* (001)-oriented polar orthorhombic Hf0.5Zr0.5O2 (space group Pca2_1) between short-circuited titanium-terminated TiN(111) electrodes, ordered alloy slab spanning 8 cation planes, NaCl-structure TiN constrained to the film's in-plane lattice, one domain, abrupt interfaces, 1/6 extra oxygen per outermost cation at the top interface, P referenced to cubic fluorite and pointing away from that interface: LDA on r2SCAN+rVV10 geometries (remark: the same calculation in HSE06 missed its lab check; the film became distorted at an interface) conduction-band offset from the electrode Fermi level (P away from the interface) 0.72 eV, electron Schottky barrier height with polarization pointing toward the interface 0.32 eV